DFT results

formula, space group, functional, result
AcMgReO6, "P312, trigonal", r2SCAN shifted to the HSE06 gap, refractive index perpendicular to the c axis at 589 nm 2.26; c-axis refractive index at 589 nm 2.31
Y4SnC2S, "P-6m2, hexagonal", DFT-r2SCAN, imaginary part of the dielectric constant due to interband transitions at 0.5 eV 0.68; imaginary part of the dielectric constant due to interband transitions at 0.75 eV 0.31; imaginary part of the dielectric constant due to interband transitions at 1 eV 5.2; imaginary part of the dielectric constant due to interband transitions at 1.25 eV 11; imaginary part of the dielectric constant due to interband transitions at 1.5 eV 17; imaginary part of the dielectric constant due to interband transitions at 2 eV 9.0
LaMgRu, "C2/m, monoclinic", DFT-r2SCAN, avg. Bader vol. (La) 24.5 Å³; avg. Bader vol. (Mg) 11.6 Å³; avg. Bader vol. (Ru) 33.5 Å³
Sr5SnTe6, "C2/m, monoclinic", r2SCAN+rVV10, avg. Bader vol. (Sr) 20.6 Å³; avg. Bader vol. (Sn) 26.8 Å³; avg. Bader vol. (Te) 51.0 Å³
YCoGa3Ge, "I4mm, tetragonal", DFT-r2SCAN, PDOS(EF) of yttrium 4d orbitals per eV per atom of Y 0.29; PDOS(EF) of cobalt 3d orbitals per eV per atom of Co 0.50; PDOS(EF) of gallium 4s orbitals per eV per atom of Ga 0.031; PDOS(EF) of gallium 4p orbitals per eV per atom of Ga 0.13; PDOS(EF) of germanium 4s orbitals per eV per atom of Ge 0.019; PDOS(EF) of germanium 4p orbitals per eV per atom of Ge 0.15
LiGd(CO3)2, C2/c, DFT-HSE06, calculated VBM–CBM gap 6.66 eV
Nb8O3(PO4)(P2O7)7, "P1, triclinic", r2SCAN shifted to the HSE06 gap, long-wavelength refractive index 1.87; high-frequency dielectric constant 3.49; optical constant n at 589 nm 1.64; static electronic birefringence 0.173; birefringence Δn at 589 nm 0.218; direct absorption onset at α = 1 μm⁻¹ 1.35 eV
BaGaSn, "P-6m2, hexagonal", DFT-r2SCAN, PDOS(EF) of barium 5d orbitals per eV per atom of Ba 0.65; PDOS(EF) of gallium 4s orbitals per eV per atom of Ga 0.058; PDOS(EF) of gallium 4p orbitals per eV per atom of Ga 0.34; PDOS(EF) of tin 5s orbitals per eV per atom of Sn 0.040; PDOS(EF) of tin 5p orbitals per eV per atom of Sn 0.20
ScIr4Ge2, "P42/mnm, tetragonal", DFT-r2SCAN, "plasma frequency ωp 3.35 eV; Fermi velocity vF (rms) 3.73 ×10⁵ m/s; product of resistivity and mean free path 18.1 ×10⁻¹⁶ Ω m²; ħω_p,min 2.97 eV; largest intraband plasma frequency 4.00 eV; ρλ product along the best axis 12.0 ×10⁻¹⁶ Ω m²"
SbClF8, P-1, r2SCAN+rVV10, 2p-projected electron count per F site in the occupied bands 5.5; occupied F 2p band center relative to the valence band maximum -2.30 eV
NaTlCdF6, "P42nm, tetragonal", r2SCAN shifted to the HSE06 gap, long-wavelength refractive index 1.53; high-frequency dielectric constant 2.33; optical constant n at 589 nm 1.54; static electronic birefringence 0.031; birefringence Δn at 589 nm 0.032; Abbe value 44
Hf2ZrPd4As4, "Pm, monoclinic", DFT-r2SCAN, compression modulus 136 GPa
monoclinic HfMo2O8, "C2/c, monoclinic", DFT-r2SCAN, shear modulus 48.4 GPa; Young's modulus 126 GPa; Poisson ratio 0.30; calculated density 5.83 g/cm³; modulus of hydrostatic compression 98.4 GPa; A^U 1.5
Fe-langasite Sr3Fe3NbSi2O14, -, r2SCAN+U, effective density of states in the valence band at room temperature 1.2e+20 cm^-3; energy separation to the next valence band of the same spin 0.06 eV; splitting between the highest spin-up and highest spin-down valence states 0.27 eV
Ag2Bi2O2SeS, "P4mm, tetragonal", DFT-r2SCAN, dNN(Bi–O) 2.33 Å; dNN(Ag–S) 2.68 Å; dNN(Ag–Se) 2.79 Å
Sc5Rh6Zn, "Immm, orthorhombic", DFT-r2SCAN, "plasma frequency ωp 4.05 eV; Fermi velocity vF (rms) 5.94 ×10⁵ m/s; product of resistivity and mean free path 19.4 ×10⁻¹⁶ Ω m²; ħω_p,min 3.72 eV; largest intraband plasma frequency 4.46 eV; ρλ product along the best axis 17.1 ×10⁻¹⁶ Ω m²"